DFT results

With LDA, we obtain for the (11-20) surface of Hg2Zn2Se2TeS (R3m) (10.7 Å film) an E_vac − E_CBM of 4.77 eV.
With r²SCAN, we obtain for the (110) B3 zinc(II) oxide surface (6.4 Å film) an average nearest-neighbor distance ⟨dNN⟩ of 1.904 angstrom, a film thickness (nucleus to nucleus) of 4.857 angstrom and a minimum atomic pair distance r_min of 1.859 angstrom.
Calculations on the (11-20) surface of KLuF4 (R-3m) (5.8 Å film) with HSE06@PBE yield a theoretical smallest valence-to-conduction band gap at the same k-point of 8.972 eV.
With PBEsol, we obtain for the (010) orthorhombic nickel germanide surface (Pnma) (8.6 Å film) an electronic density of states near the Fermi level (within about 0.2 eV) of 0.505 states/eV per atom.